First-principles data

[r2SCAN+rVV10] La₅P₄Te in Immm, #71: reflectivity at 450 nm = 30 %, reflectivity at 550 nm = 32 %, reflectivity at 633 nm = 32 %, reflectivity at 650 nm = 32 %
[DFT (r2SCAN)] Pt6AlSn in P4/mmm: imaginary part of the dielectric constant due to interband transitions at 3 eV = 15, imaginary part of the dielectric constant due to interband transitions at 5 eV = 8.5
[DFT (r2SCAN)] cubic double perovskite Ba₂MgO₆Re: mean Re spin moment together with the spin it induces in its surroundings = 0.99 μB
[DFT (r2SCAN)] SrNbIr2Al in I-4m2: mean imaginary part of the interband dielectric function from 800 to 2500 nm = 29
[DFT (r2SCAN)] Cd₂O₆SbTl in R3, #146: energy separation between the two highest valence bands = 0.00 eV
[r2SCAN+rVV10 shifted to the HSE06 gap] lanthanum silver indium telluride La₂AgInTe₅ in Cmc2₁, #36: long-wavelength refractive index = 3.41, high-frequency dielectric constant ε∞ = 11.7, n at 589 nm = 4.14, birefringence in the long-wavelength limit = 0.136, birefringence at 589 nm = 0.209, photon energy at which the direct absorption coefficient reaches 1 μm⁻¹ = 1.36 eV
[r2SCAN+rVV10 shifted to the HSE06 gap] Rb2KLaBr6 in P21/c: photon energy at which the direct absorption coefficient reaches 1 μm⁻¹ = 5.94 eV, calculated absorption edge offset above Eg = 0.05 eV, photon energy at which the direct absorption coefficient reaches 10 μm⁻¹ = 6.01 eV, α_direct at λ = 589 nm = 0.00 per μm, maximum theoretical PV efficiency for a 0.5-micrometer-thick absorber (direct absorption only) = 0.0 %
[DFT (r2SCAN)] RuCuZnGa intermetallic in Pmmm, #47: formation energy = -0.21 eV/atom